Simulation summary

| formula | symmetry | system | theory | remark | result | expt. |
|---|---|---|---|---|---|---|
| Ba6IrPt | R-3 | (11-20) surface, 7.6 Å film | PET-OMat-S (machine-learned potential) | - | surface energy 0.34 J/m² | - |
| MgCdS2 | Pmmn | (010) surface, 10.6 Å film | DFT-r2SCAN | - | ionization potential 5.61 eV | - |
| FeAl6Ge2 | P-62m | (10-10) surface, 11.7 Å film | DFT-HSE06 | - | computed band gap 0.00 eV | - |
| B8 MgTe (112̄0) surface | - | 10.5-Å-thick slab | revTPSS | - | computed band gap 1.35 eV | bulk MgTe (phase not stated): band gap 3.6 eV |
| Mo5Se8Te2 | Cm | sheet, 1 layer | PET-MAD-S 1.6+D3(BJ) (machine-learned potential) | - | energy of formation -0.57 eV per atom | - |
| VCrIrSi | F-43m | (110) surface, 6.2 Å film | DFT-PBEsol | doubtful | computed band gap 0.00 eV | - |
| monoclinic Ba₆Ag₅Ga | C2/m | - | DFT-PBEsol | - | density of states within about 0.4 eV of the Fermi level 0.776 states/eV per atom | - |
| WIr | - | (110)-oriented film, film thickness ~8 Å, {100}-oriented with respect to the parent cubic axes, Pt in place of the outermost Ir | HSE12 | - | work function 4.77 eV | - |
| orthorhombic MgCuVO₄ | Cmcm | - | optB88-vdW | - | computed widest gap near the Fermi level 1.325 eV; computed gap between filled and empty levels 1.325 eV | - |
| rhombohedral PtAuBi₂ | R3̄m | - | DFT-PBEsol | - | density of states within about 0.2 eV of the Fermi level 0.441 states/eV per atom; mean Fermi velocity 9.267 10⁵ m/s | - |
| tetragonal Rb₂AuBr₄ | P4/mmm | - | DFT-PBEsol | - | bulk modulus 11 GPa | - |
| OsO₂Cl₂ | - | neutral osmium antisite on the chlorine site (Os_{Cl}) in a sheet, 20-atom simulation cell, with respect to the elemental phases | DFT-r2SCAN | doubtful | defect formation energy 4.14 eV | - |
| AuCu5 | Cmmm | (100) surface, 9.2 Å film | DFT-HSE06 | doubtful: the k-mesh, or the interpolation on it, may be too coarse | density of states within about 0.2 eV of the Fermi level 0.313 states/eV per atom | - |
| Ti4Ru5Si | P4/mmm | neutral Si-on-Ru antisite (site 3 of 3), 40-atom cell | BEEF-vdW | - | density of states within about 0.4 eV of the Fermi level 0.412 states/eV per atom | - |
| rhombohedral Y₂Sc₄InN₇ | R3̄m | hafnium atom occupying a scandium lattice site (Hf_{Sc}) (site 2 of 2), substituted fraction x = 1/12 | DFT-HSE06 | - | computed widest gap near the Fermi level 1.137 eV; computed gap between filled and empty levels 0.000 eV | - |
| tetragonal Cu₂PSe₄ (101) surface | I4̄2m | 14.5-Å-thick slab | DFT-HSE06 | doubtful: it includes the strain energy of another functional's geometry | surface energy 0.18 J/m² | - |
| orthorhombic Ca₅Sn₃H | Fmmm | lead atom occupying a calcium lattice site (Pb_{Ca}) (4-fold site), substituted fraction x = 1/20 | PET-OMat-S (machine-learned potential) | - | substitution energy 0.77 eV | - |
| orthorhombic CrIr₂Rh | Ama2 | - | PET-OMat-S (machine-learned potential) | - | shear modulus (Hill average) 150.0 GPa; Young's modulus (Hill average) 380.9 GPa; Poisson's ratio (Hill average) 0.269; longitudinal speed of sound in a polycrystal 5.383 km/s; transverse speed of sound in a polycrystal 3.025 km/s; elastic Debye temperature 419.3 K | - |
| tetragonal Ir₄InSe₈ | I4̄m2 | - | r2SCAN-L | - | density of states within about 0.4 eV of the Fermi level 0.531 states/eV per atom | - |
| monoclinic PdAu₃In₂ | C2/m | - | DFT-PBEsol | - | density of states within about 0.4 eV of the Fermi level 0.310 states/eV per atom | - |
| RuIr3 | P4/mmm | (110) surface, 3.8 Å film | DFT-PBEsol | - | work function 5.64 eV | - |
| monoclinic MgGaAlSe₂S₂ | C2 | - | HLE17 | - | mean electron mass 0.35 electron masses | - |
| NaSc7C6 | P1 | close pair | DFT-HSE06 | doubtful: it includes the strain energy of another functional's geometry | interaction energy of the pair (negative for attraction) -0.047 eV | - |
| Cd4HgSSe4 | Imm2 | (100) surface, 4.3 Å film | BLYP | - | electron affinity 3.61 eV | - |
| double perovskite Sr₂AlTaO₆ | - | zinc atom occupying an aluminum lattice site (Zn_{Al}), substituted fraction x = 1/4 | PET-OMat-S (machine-learned potential) | doubtful | substitution energy 5.44 eV | - |
| orthorhombic ScNbP (010) surface | Pnma | 3.5-Å-thick slab | DFT-PBEsol | - | work function 3.27 eV | - |
| tetragonal ordered Mg₀.₂₅Cd₀.₂₅Zn₀.₅O | I4̄m2 | mercury atom occupying a cadmium lattice site (Hg_{Cd}), substituted fraction x = 1/5 | DFT-HSE06 | - | computed widest gap near the Fermi level 1.351 eV; computed gap between filled and empty levels 1.351 eV | - |
| Sc₃Ru₂Co | - | (110)-oriented film, film thickness ~9 Å, {110}-oriented with respect to the parent cubic axes, Ni in place of the outermost Co | DFT-r2SCAN | - | work function 4.01 eV | - |
| orthorhombic HfTi₂N | Cmmm | lead atom occupying a titanium lattice site (Pb_{Ti}), substituted fraction x = 1/18 | DFT-r2SCAN | - | substitution energy 3.29 eV | - |
| monoclinic ordered Cd₀.₂₅Zn₀.₇₅O | P2₁ | arsenic atom occupying an oxygen lattice site (As_{O}) (site 1 of 4), substituted fraction x = 1/16 | DFT-HSE06 | - | computed gap between filled and empty levels 0.787 eV; net spin moment of the cell 1 μB; largest spin moment on one atom 0.324 μB | - |
| monoclinic Au₅Ag₄In₆ | Cm | zinc atom occupying a silver lattice site (Zn_{Ag}) (site 3 of 4), substituted fraction x = 1/12 | DFT-r2SCAN | - | substitution energy -0.49 eV | - |
| cubic ThIrBi (110) surface | F4̄3m | 7.2-Å-thick slab | r2SCAN+SOC | - | surface energy 1.10 J/m² | - |